amorphous Al2O3 with 7.2×10¹⁴ OH/cm², inhibitor layer of acetic acid (bound by AcOH + OH* → C2H3O2* + H2O), 1.11 nm² cell by rev-vdW-DF2//r2SCAN+rVV10 (remark: r2SCAN+rVV10 missed its lab check on layers' densities and losses; one patch of a glass that a learned potential made; the full layer is unfavourable at 200 °C and 100 Pa; the slab has a lower form) → coverage-dependent reaction energy per added molecule (4.5 to 5.4 molecules per nm²) 0.08 eV, coverage-dependent reaction energy per added molecule (5.4 to 6.3 molecules per nm²) 0.50 eV
polar Pca2₁ phase of ZrO2 with 3.12 cat.% Ca and compensating vacancies on 1.56% of O sites, (111) film at 0% biaxial strain, one quasi-random Zr31CaO63 cell, single domain, axis 1 the long one and 3 along the polarization as counted from fluorite by r2SCAN+rVV10 → clamped-ion piezoelectric constant e33 0.61 C m⁻², e33 (internal-strain contribution) -2.10 C m⁻², clamped-ion C33 415 GPa
EtCOOH adsorbed on α-cristobalite SiO2(101) with 2.4 OSiMe3 and 2.4 OH per nm², coverage 0.61 per nm², intact by r2SCAN+rVV10 (remark: distant slab atoms move, so it may depend on the cell's size; one of several forms of this termination; at best metastable, as a reacted form is lower in r2SCAN+rVV10) → deformation energy of the substrate 0.22 eV, molecular deformation energy on adsorption 0.04 eV, E_int between the deformed adsorbate and surface -1.12 eV, nonlocal correlation contribution to the adsorption energy (dispersion) -0.35 eV
formation of Ta((CH3)3CNH)(N(CH3)2)3(NH2NH) from Ta((CH3)3CN)(N(CH3)2)3 and N2H4 in the gas phase by ωB97M-V//ωB97X-D3(BJ) (remark: not checked against measurements) → enthalpy of reaction at 298 K -67.0 kJ mol⁻¹, Gibbs free energy change for the reaction at 100 °C and 1 bar 6.4 kJ mol⁻¹, Gibbs free energy change for the reaction at 200 °C and 1 bar 25.1 kJ mol⁻¹, Gibbs free energy change for the reaction at 300 °C and 1 bar 43.4 kJ mol⁻¹, Gibbs free energy change for the reaction at 400 °C and 1 bar 61.3 kJ mol⁻¹
InGaZnO4 quenched into the amorphous state at 270 K ps⁻¹, O atom (bonded to 2 In and 2 Zn; 3.73 Å from the defect) at an O vacancy holding two H (charge +2; as one H on metal and a hydroxyl; the missing O was bonded to 2 In and 1 Ga; nearest metals Ga at 1.8 Å, In at 2.4 Å, Zn at 2.9 Å, In at 3.0 Å and In at 3.7 Å) by DFT (r2SCAN) (remark: such values missed their lab check; a learned potential made the glass) → ¹⁷O quadrupolar coupling constant C_Q 5.24 MHz, electric field gradient asymmetry parameter 0.47
clean (110) facet of Mo, reaction [C5H4N]* + Mo(NtBu)2(NMe2)2 → NMe2* + [C5H4N]Mo(NtBu)2(NMe2)* (Mo(NtBu)2(NMe2)2 = bis(tert-butylimido)bis(dimethylamido)molybdenum) at a full inhibitor layer of pyridine (bound by pyridine → C5H4N* + ½ H2; 4.6 per nm²), less one molecule per cell,, 1.54 nm² cell by optB88-vdW//r2SCAN+rVV10 (remark: not checked against measurements) → reaction energy from the separated reactants to the adsorbed products 1.11 eV
H-loss channel forming AlI⁻ in DEA to gaseous AlHI by PBE0-D3(BJ)//ωB97X-D3(BJ) (remark: not checked against measurements) → thermodynamic threshold energy at 0 K 1.01 eV
clean germanium (001) surface with a 2×1 reconstruction, neutral As atom on Ge's site, 1.28 nm² cell by rev-vdW-DF2//r2SCAN+rVV10 (remark: r2SCAN+rVV10 missed its lab check) → segregation energy from the ninth to the top atomic layer, negative if favourable -0.76 eV, ΔE_seg (L9 → L2), <0 favourable -0.46 eV, segregation energy from layer 9 to layer 3 (between dimer rows), negative if favorable -0.16 eV, segregation energy to the 3rd atomic layer from the 9th, under a dimer row (negative = energetically favored) -0.42 eV, E_seg, 9th → 4th layer, between dimer rows (negative if favorable) -0.17 eV, fourth-layer segregation energy under a dimer row, referenced to the ninth layer, negative if favourable -0.35 eV
gas-phase reaction GeMe3(NiPr2) → GeMe3(NHiPr) + propene by ωB97M(2)//PBE0-D3(BJ) (remark: not checked against measurements) → enthalpy of activation at 298 K (one step) 264.1 kJ mol⁻¹
Si(100)-(2×1), with one Cl on each dimer atom, recoil ejection of Cl from the surface, kick 25° from the outward normal at a random open azimuth to the Cl atom, which has 1 Cl-Si bond to the surface and is outermost, 1.18 nm² cell at 0 K, one trajectory after a recoil of 5.119 eV by r2SCAN molecular dynamics → site-projected magnetic moment of the Cl (atomic spheres) at 12.07 fs 0.00 Bohr magnetons, site-projected magnetic moment of the Cl (atomic spheres) at 25.04 fs 0.00 Bohr magnetons, site-projected magnetic moment of the Cl (atomic spheres) at 44.82 fs 0.00 Bohr magnetons, site-projected magnetic moment of the Cl (atomic spheres) at 67.36 fs 0.46 Bohr magnetons, site-projected magnetic moment of the Cl (atomic spheres) at 95.19 fs 0.50 Bohr magnetons
amorphous indium gallium zinc oxide with an atomic ratio of In:Ga:Zn = 5:1:3, O atom (bonded to 4 In; to 3 In without the defect; 3.94 Å from the defect) at an O vacancy (charge 0; the missing O was bonded to 3 In and 1 Zn; nearest metals In at 1.7 Å, In at 1.9 Å, Zn at 2.2 Å, In at 2.7 Å and In at 3.5 Å) by LAK on r2SCAN geometries (remark: such values missed their lab check; a learned potential made the glass) → ¹⁷O quadrupolar coupling constant C_Q 2.94 MHz
polar orthorhombic (Pca21) ZrO2 with Al on 3.12% of the cation sites, Gd on 3.12% of the cation sites and compensating vacancies on 1.56% of the O sites, stress-free, one quasi-random Zr30AlGdO63 cell, uniform polarization reversal through the tetragonal structure by r2SCAN+rVV10 (remark: not checked against measurements) → switching barrier Eb 21.0 meV per formula unit, energy of the switched state referenced to the as-built state, dopants staying on the same sites 8.5 meV per formula unit, half the switched polarization along c 43.8 μC cm⁻²